Computed values

1. Ba$_2$Au$_5$Ga (No. 107), (100) slab, 16.3 Å thick film: DFT (PBEsol) (remark: doubtful) near-Fermi-level density of states (DOS, window half-width ≈ 0.2 eV) 0.378 states/eV per atom
2. ordered Ga$_{0.75}$Al$_{1.25}$NP (No. 6): hybrid DFT (HSE06) theoretical largest gap near E$_F$ 0.603 eV, theoretical occupied-unoccupied gap 0.603 eV
3. CrGaSe3 (Cmc21), sheet, 1 layer: r2SCAN+rVV10 largest local magnetic moment (spin contribution) 3.047 μ_B
4. Mg$_4$La$_3$Sc (No. 123): DFT (r2SCAN) near-Fermi-level density of states (DOS, window half-width ≈ 0.4 eV) 1.040 states/eV per atom
5. Ca$_2$Pt$_4$Zn$_3$Ga (No. 115), neutral Pt vacancy (site 1 of 3), supercell of 30 atoms: DFT (r2SCAN) near-Fermi-level density of states (DOS, window half-width ≈ 0.4 eV) 0.337 states/eV per atom
6. AuZnGe (No. 216), (110) slab, 4.3 Å thick film: DFT (PBEsol) electron work function 4.6 eV
7. CoCu$_2$Al$_2$ (No. 107): vdW-DF2 theoretical bandgap 0.0 eV
8. KAuBr$_3$ (No. 12): vdW-DF3-opt2 theoretical minimum direct band gap 0.759 eV
9. MgHgCu8P4 (C2/m): DFT (r2SCAN) (remark: doubtful: the cells may differ in a second way, such as a distortion that only some of them made, so their differences needn't come from the stated change) near-Fermi-level density of states (DOS, window half-width ≈ 0.4 eV) 0.221 states/eV per atom
10. MgTi2O4 (R3m), Se substituting for O (site 4 of 4), 1 in 16: DFT (LDA) near-Fermi-level density of states (DOS, window half-width ≈ 0.4 eV) 0.469 states/eV per atom
11. MgHg4Te5 (Cm): HSE03 theoretical largest gap near E$_F$ 0.381 eV, theoretical occupied-unoccupied gap 0.381 eV
12. ordered In$_{0.25}$Al$_{0.75}$As$_{0.25}$Sb$_{0.75}$ (No. 38), Ge substituting for Al (next to 1 As and 3 Sb), 1 out of 12: DFT (r2SCAN) unit-cell parameter a 4.373 Å, lattice parameter b 8.706 Å, length of lattice vector c 12.31 Å, mean dopant-site bond length (CN = 4) 2.695 Å, change in average atomic volume 0.700 %